1. vanadium nitride in P$\bar{6}$m2, Cl at a vacancy trap on the V sublattice, Cl next to 6 N and 3 V: r²SCAN (remark: rough, from a coarse k-mesh) defect relaxation volume 7.2 Å3